According to AFQMC on cohesion (against r²SCAN), cubic Cs2KAsF6 (space group Fm-3m) has a correction by AFQMC to the cohesive energy of 0.01 eV per atom.
According to AFQMC on cohesion (against r²SCAN), Mg2SeS (space group R-3m) has a correction by AFQMC to the cohesive energy of 0.03 eV per atom.
At the AFQMC on cohesion (against r²SCAN) level, tetragonal CdGa2GeN4 (space group I-42m) shows a correction by AFQMC to the cohesive energy of 0.10 eV per atom.
According to AFQMC on cohesion (against r²SCAN), NaCl-type barium polonide has a correction by AFQMC to the cohesive energy of 0.06 eV per atom.